Computed values

| Formula | Symmetry | Case | Functional | Remark | Result |
|---|---|---|---|---|---|
| amorphous In-Ga-Zn oxide (In:Ga:Zn = 3:1:1) | - | In atom (bonded to 6 O; 2.88 Å from the defect) at interstitial H (charge -1; as H on metal; nearest metals In at 1.7 Å, Ga at 2.4 Å, Ga at 2.9 Å, In at 2.9 Å and In at 3.2 Å) | r2SCAN | such values missed their lab check, which had only other elements; a learned potential made the glass; usually not the lowest form at this charge | quadrupole coupling C_Q of ¹¹⁵In 276 MHz; field-gradient asymmetry η 0.15 |
| ordered Ga₀.₂₅Al₀.₇₅P | P4̄3m | Si_P, ordered structure, atoms exchanged with the bulk elements | r²SCAN with HSE06 band edges | not checked against measurements | formation energy with Fermi level in mid gap 2.43 eV; most stable charge with Fermi level in mid gap -1 e |
| aqueous acid-hydrolysis intermediate for In-P bond cleavage in the InP cluster model In(OH)₂(H₂O)-PH₂ with H₃O⁺ | - | 2 further explicit waters, etchant at 1 mol/L, hydrolysis; at this point: with the bond whole and no new group other than water on the metal | ωB97M-V/SMD//B3LYP-D4 | - | In-P Wiberg bond order (bond to the leaving group) 0.48; intrinsic atomic orbital charge on the central In 1.49 e; intrinsic atomic orbital charge on the leaving P 0.21 e |
| TiPt₃ | Pm3̄m | L1₂-ordered | r2SCAN | - | Bader charge of Pt (on the site beside 8 Pt and 4 Ti) -0.56 e; Bader charge of Ti (on the site beside 12 Pt) 1.68 e |
| corundum (Al₂O₃) | - | Na_Al, charge +1, spin 3/2, about C3 symmetry, nucleus: Al with 6 O at 1.83 to 2.00 Å, 1.86 Å from the atom with the most spin, mean of 3 alike | PBEsol on HSE06 geometries | the ground state is unsure; the sign means little, as η is near 1 | quadrupole coupling eQVzz/h of ²⁷Al -2.13 MHz |
| O_i in low-density a-InGaZnO₄ (ρ = 5.53 g/cm³) | - | at a site where it rests at charge 0 as a peroxide ion, with O bonded to Ga at 1.86 Å, and O bonded to Zn at 2.12 Å, Zn at 2.14 Å, In at 2.22 Å, Fermi level at the conduction band minimum, against ½O2 | HISS | a learned potential made the glass; not checked against measurements, and a related check on crystals missed; one site in one model; a lower form exists | formation energy (charge -2) -1.80 eV |
| the aqueous oxidation of the Ge-Ge bond of Ge(OH)2F-GeH3 (a cluster model of germanium) by H2O2 | - | 3 further explicit waters, etchant at 1 mol/L, multistep oxidation | ωB97M-V/SMD//B3LYP-D4 | this method missed its lab check | Gibbs energy of the reactant complex relative to the separated reactants (25 °C) 23.7 kJ/mol; Gibbs energy of the intermediate relative to the separated reactants (adduct, 25 °C) 49.8 kJ/mol; Gibbs energy of the second transition state relative to the separated reactants (Ge-O forms, Ge-Ge breaks, O-O breaks and H transfer, 25 °C) 115.6 kJ/mol; Gibbs energy of the product complex relative to the separated reactants (25 °C) -338.6 kJ/mol |
| cluster of 6 rhenium atoms on an octahedrally coordinated (1T) HfS₂ monolayer | - | - | r²SCAN+rVV10 | this method missed its lab check; reactions weren't searched for, so a lower one may exist | energy of a form that breaks surface bonds, relative to the lowest intact form -1.08 eV |
| gas-phase reaction Mo(MeCp)(CO)(NO) + SiH(OSiH3)3 → MoH(Si(OSiH3)3)(MeCp)(CO)(NO) | - | second reactant: a molecular model of a hydride; surface modeled: silica | PBE0-D3(BJ)//ωB97X-D3(BJ) | not checked against measurements; the bond is only partly broken in the product | reaction enthalpy at 298 K -174.1 kJ/mol |
| the gas-phase oxidative addition Pt(CH3)2(cod) + SiH2Cl2 → Pt(SiH2Cl)(CH3)2(cod)Cl | - | cod: 1,5-cyclooctadiene | transition-state theory with Eckart tunneling on r²SCAN-D4//ωB97X-D3(BJ) | the same calculation in ωB97M-V missed its lab check on rates; part of the path wasn't followed, so the barrier may be higher; may be far slower at low pressure | log10 of the rate constant in cm³ molecule⁻¹ s⁻¹ (100 °C, high-pressure limit) -28.4; log10 of the rate constant in cm³ molecule⁻¹ s⁻¹ (200 °C, high-pressure limit) -25.6; log10 of the rate constant in cm³ molecule⁻¹ s⁻¹ (300 °C, high-pressure limit) -23.8; log10 of the rate constant in cm³ molecule⁻¹ s⁻¹ (400 °C, high-pressure limit) -22.5 |
| vapor-phase SiHCl insertion into a bond of SiHCl₃ producing SiHCl₂SiHCl₂ | - | - | ωB97X-D3(BJ) | - | Si-Cl distance (reacting bond in the first reactant) 2.03 Å; Si-Cl Mayer bond order (reacting bond in the first reactant) 1.22; Hirshfeld charge on the Si in the first reactant 0.35 e |
| amorphous In-Ga-Zn oxide (In:Ga:Zn = 2:1:3) | - | O atom (bonded to 1 In and 3 Zn; to 1 In and 2 Zn without the defect; 2.76 Å from the defect) at interstitial H (charge -1; as H on metal; nearest metals Zn at 1.6 Å, In at 1.9 Å, In at 3.1 Å, In at 3.3 Å and Zn at 3.5 Å) | LAK on r²SCAN geometries | such values missed their lab check; a learned potential made the glass; usually not the lowest form at this charge | quadrupole coupling C_Q of ¹⁷O -3.04 MHz |
| the gas-phase silylation IrCl(CO)3 + Si2Cl6 → Ir(SiCl3)(CO)3 + SiCl4 | - | - | ωB97X-D3(BJ) | - | Ir-Cl distance (reacting bond in the first reactant) 2.33 Å; Ir-Cl Mayer bond order (reacting bond in the first reactant) 0.75; Hirshfeld charge on the Ir in the first reactant 0.00 e; Si-Si distance (reacting bond in the second reactant) 2.31 Å; Si-Si Mayer bond order (reacting bond in the second reactant) 0.90; Hirshfeld charge on the Si at the reaction site in the second reactant 0.24 e |
| Fe_6 cluster on monolayer MoSe₂ | - | most favorable adsorption geometry found, cluster unreacted with the surface | HSE06+D3(BJ)//r²SCAN+rVV10 | the same calculation in r2SCAN+rVV10 missed its lab check; rests on an intact structure that is metastable against reacting with the surface | binding energy per atom against isolated adatoms (positive if bound) 1.07 eV; binding energy per atom against free atoms (positive if bound) 1.95 eV; energy to split into adsorbed clusters of 4 and 2 atoms 2.79 eV |
| bare RuAl(110) | - | ordered monolayer of the carboxylic acid C13H10O2 (R-COOH → RCOO* + ½ H2, R = biphenyl-4-yl), 3.99 molecules per nm², 2 per cell | BEEF-vdW on rev-vdW-DF2 geometries | this kind of calculation missed its lab check; r2SCAN+rVV10's magnetism here may be an artefact; such changes were mostly too negative | change in work function on coating -1.23 eV |
| surface reaction Al(CH₃)₂Cl(a) → Al(CH₃)Cl(a) + CH₃(a) on Al-terminated θ-CuAl₂(001) in the presence of preadsorbed Cl (8.2 atoms nm⁻²) | - | 1.46 nm² surface supercell | harmonic transition-state theory on optB88-vdW//rev-vdW-DF2 | the same calculation in rev-vdW-DF2 missed its lab check on clean surfaces' barriers; the surface itself rearranges; the layer rearranges into a higher form than its reference, and a lower one may exist; only an estimate, as no saddle converged; may be too fast, as any rise to the separated fragments isn't counted | log10 of the forward rate constant in s⁻¹ (200 °C) -12.4; log10 of the forward rate constant in s⁻¹ (300 °C) -8.6; log10 of the forward rate constant in s⁻¹ (400 °C) -5.9; log10 of the reaction probability per collision from the gas (300 °C, if the layer doesn't block it) -20.5 |
| reaction Ni(tmeda)(C2H5)Cl* → Ni(tmeda)(C2H4)Cl* + H* on Al-terminated NiAl(100) | - | tmeda: tetramethylethylenediamine | harmonic transition-state theory on optB88-vdW//rev-vdW-DF2 | the same calculation in rev-vdW-DF2 missed its lab check on barriers; a bond is so stretched that an adsorbate may be little more than its pieces; the path may rise further; only an estimate, as no saddle converged | log10 of the backward rate constant in s⁻¹ (300 °C, per site at unit coverages) 2.0 |
| amorphous Ga-Zn-O with Ga:Zn = 1:1 | - | O atom (bonded to 2 Ga and 1 Zn; 2.33 Å from the defect) at interstitial H (charge -1; as a hydroxyl; nearest metals Ga at 2.4 Å, Ga at 2.6 Å, Zn at 2.7 Å, Ga at 2.8 Å and Ga at 2.8 Å) | LAK on r²SCAN geometries | such values missed their lab check; a learned potential made the glass; metals trap two of the electrons | quadrupole coupling C_Q of ¹⁷O 4.04 MHz |
| reaction Ru(chd)(CO)3* → Ru(chd)(CO)2* + CO* on Ru(10-15) precovered with 5.9 CO per nm² | - | 1.69 nm² cell, chd: 1,3-cyclohexadiene | optB88-vdW//rev-vdW-DF2 | the same calculation in rev-vdW-DF2 missed its lab check on clean surfaces' barriers | activation barrier from the adsorbed reactant 0.15 eV |
| gas-phase dissociative electron attachment e⁻ + Fe(cod) → Fe⁻ + cod | - | cod: 1,5-cyclooctadiene | r²SCAN-D4//ωB97X-D3(BJ) | not checked against measurements | thermochemical threshold energy at 0 K 1.44 eV |
| β-Si₃N₄(101̄0) surface with 4.5 NH₂ groups and 4.5 NH groups per nm² | - | etch step (*N)3SiF + HF(g) + NH3(g) → (*N)2SiF2 + *NH + NH3(g) (HF breaking the Si-N back bond, with NH3 as the proton's relay), 1.32 nm² supercell | RPBE//r²SCAN+rVV10 | not checked against measurements | co-adsorption energy of both molecules before reaction (negative if bound) -0.71 eV; reaction energy (from the separated reactants to the separated products) 0.00 eV; reaction energy (from the separated reactants to the separated products, at the best site found) -0.30 eV; reaction energy (from the separated reactants to the adsorbed products, before desorption) -0.06 eV |
| GaAs | F-43m | Mn on Ga's site at the As core of the perfect 60° dislocation, Burgers vector 1/2⟨110⟩, line along ⟨110⟩, glide plane (111), core structure: glide set, with a 5/7 ring and a single period, one defect per 16.0 Å of line | HSE06 on r²SCAN geometries | the same calculation in r2SCAN missed its lab check in Si; includes the potential of a charged line, which depends on the cell | binding energy to the dislocation (positive if they attract, charge -1) 0.61 eV |
| Ta at the Σ7 (321)[-111] symmetric tilt grain boundary in fcc Cu | - | one solute atom per 0.96 nm² | r2SCAN | only its sign was checked against measurements | Rice-Wang change in the work of separation per solute atom (negative if embrittling) (solute at its most stable site on either fracture surface) 0.29 eV; change in the work of separation per area (solute at its most stable site on either fracture surface) 0.05 J/m² |
| SnO₂ (P42/mnm) heavily doped with V to 1.1×10²¹ cm⁻³ (4.17% substitution of Sn) | - | periodically doped with neutral impurities, r2SCAN cell parameters from before doping, excluding SOC | HSE06 on r²SCAN geometries | not checked against measurements | calculated mean energy of the majority-spin V d level in the gap (above the valence band edge) 0.050 eV; calculated bottom of the majority-spin V d level in the gap (above the valence band edge) 0.04 eV; calculated top of the majority-spin V d level in the gap (above the valence band edge) 0.060 eV; filling of the majority-spin V d level in the gap 100 %; share on V of the majority-spin V d level in the gap 68 % |